Calculated properties

reaction CO* → C* + O* on Si-terminated Mo3Si(110) precovered with 3.0 CO per nm², supercell area of 1.35 nm² | optB88-vdW//rev-vdW-DF2 (remark: the same calculation in rev-vdW-DF2 missed its lab check on clean surfaces' barriers) | barrier height from the adsorbed reactant to the transition state 1.88 eV | reverse activation barrier from the separately adsorbed products 1.34 eV | difference in gas-referenced transition-state energy between the covered and clean surfaces (covered − clean) -0.12 eV
isolated Au adatom on monolayer MoS2 under 3% biaxial tensile strain | r²SCAN+rVV10 in VASP (remark: this method missed its lab check on barriers) | Ea for hopping along the fast-diffusion direction 0.057 eV
reaction 1/2 Al(C2H5)3(g) + 1/2 [Cu(Me-amd)]2(g) → Cu(s) + 1/2 Al(Me-amd)(C2H5)2(g) + 1/2 HMe-amd(g) + 1/2 C2H4(g), HMe-amd: N,N'-dimethylacetamidine, Me-amd: N,N'-dimethylacetamidinate | optB88-vdW//rev-vdW-DF2 (remark: this method missed its lab check, putting depositions too far uphill) | ZPE-uncorrected reaction energy (electronic energies only) -0.90 eV | thermodynamic driving force as ΔG of reaction at 200 °C, each gas at 1 bar -1.33 eV | thermodynamic driving force as ΔG of reaction at 300 °C, each gas at 1 bar -1.42 eV | thermodynamic driving force as ΔG of reaction at 400 °C, each gas at 1 bar -1.50 eV
amorphous InGaZnO4 of low density (5.53 g/cm³), Zn atom (neighbours O at 1.96, 1.97, 2.04 and 2.05 Å; nearest metal In at 3.13 Å; 5.34 Å from the defect) at an O vacancy holding one H (charge 0; as H on metal; the missing O was bonded to 2 In and 1 Ga; nearest metals In at 1.7 Å, In at 2.1 Å, Ga at 2.9 Å, Zn at 3.0 Å and Ga at 3.1 Å) | LAK on r²SCAN geometries (remark: a learned potential made the glass; it may ionize in a larger cell; this form is never the stable one in HSE06) | s-projected atomic spin population (PAW sphere) 0.003 electrons | atomic p spin population (PAW sphere) 0.003 electrons | d-orbital spin population in the atom's PAW sphere 0.002 electrons
aminated monoclinic HfO2(001) bearing 3.8 μ-NH2 and 3.8 μ-OH per nm², gain peak (mostly the O-H stretch of hydrogen-bonded OH bonded to two Hf) in the infrared difference spectrum (after less before, reacting groups only, field normal to the surface, 20 cm-1 line width) of the step N-H* + HfCl4 → N-HfCl3* + HCl, 1.1 nm² surface cell | r²SCAN+rVV10 (remark: not checked against measurements; the product may have lower forms) | per-cell gain in infrared absorption intensity, given as that of one equally tall line 1.6 km/mol
polar orthorhombic (Pca21) ZrO2 with Ca on 6.25% of the cation sites and Nb on 12.5% of the cation sites, stress-free, one quasi-random Zr26Nb4Ca2O64 cell, single domain, axis 1 the long one and 3 along the polarization as counted from fluorite | DFT (PBEsol) (remark: not checked against measurements) | elastic stiffness C44 73 GPa | elastic stiffness C55 72 GPa | elastic stiffness C66 107 GPa
rutile germania (P4_2/mnm), defect pair of N at the O position and Al at the Ge position (NO–AlGe), charge +4, C1 symmetry, local vibrational mode: the 3rd highest of 4 found about its light atoms, mainly a stretch of O-Al | r2SCAN meta-GGA (remark: its lab check passed, but had no case like this; the defect has a further local mode, which wasn't calculated; further local modes may be missing) | harmonic vibrational frequency 961 cm⁻¹ | harmonic wavenumber after ¹⁶O → ¹⁸O isotopic substitution of one oxygen atom 1.70 Å from the defect's aluminum 933 cm⁻¹
zirconium-doped α-Ga2O3 (R-3c), 6.25% Ga-site substitution, 2.6×10²¹ cm⁻³, non-SOC calculation, ordered array of neutral impurities, host at its undoped r2SCAN lattice constants | r2SCAN meta-GGA (remark: not checked against measurements; the Fermi level is uncertain) | electron Fermi energy referenced to the conduction band edge 1.595 eV
theta-aluminum oxide, defect pair of an Al monovacancy and N at the O position (VAl–NO), charge -2, spin 1, on the Al site with 4 O at a mean 1.77 Å and the O site with 3 Al at a mean 1.83 Å, about Cs symmetry | r²SCAN on HSE06 geometries | integrated spin density summed over all Al sites 0.02 electrons | integrated spin density summed over all N sites 1.73 electrons | integrated spin density summed over all O sites 0.25 electrons
WSi2 (I4/mmm), Cl migration by the interstitial mechanism, in the slowest direction, along [001] | RPBE + harmonic transition-state theory on rescaled r²SCAN geometries and vibrations (remark: not checked against measurements; most of the impurity would be trapped at vacancies, so a measured diffusivity would be lower) | log10 of the diffusion coefficient in m²/s at 100 °C -30.0 | log10 of the diffusion coefficient in m²/s at 400 °C -19.0 | log10 of the diffusion coefficient in m²/s at 800 °C -13.9 | effective activation energy of diffusivity, −kB d(ln D)/d(1/T), at 400 °C 1.83 eV | common logarithm of the diffusion frequency factor D₀ in m²/s at 400 °C -5.3
cubic yttria, Sb at the Y position (SbY), charge -3, spin 1/2, on the Y site with 6 O at a mean 2.28 Å, about C2 symmetry, nucleus: O with 3 Y at 2.12 to 2.19 Å, 3.32 Å from the atom with the most spin, mean of 2 alike | HSE06 hybrid DFT (remark: this charge is never the stable one) | ¹⁷O isotropic hyperfine coupling constant -3.65 MHz | uniaxial hyperfine constant b of the oxygen-17 nucleus (A∥ = a + 2b) -0.85 MHz | Voronoi spin population of the atom 0.009 electrons | PAW-sphere p spin population of the atom 0.003 electrons
diffusion of the interstitial Cu along the Σ17 (410)[001] symmetric tilt grain boundary in rock-salt TiN | RPBE (remark: not checked against measurements; a path might leave an antisite behind; not relaxed in its magnetic state) | migration barrier along [1-40] 5.05 eV | lowest-direction migration energy relative to bulk -0.64 eV | migration barrier in the easiest direction minus the bulk's, plus the segregation energy -7.32 eV